Calculated properties

gaseous Ge(dmae)2⁻ (doublet, rearranged, anion of: bis(2-dimethylaminoethoxo)germanium) was studied in ωB97X-D3(BJ) (remark: the ion is at best metastable), where its shortest Ge–O distance equals 1.894 angstrom and its shortest Ge–N distance equals 3.725 angstrom.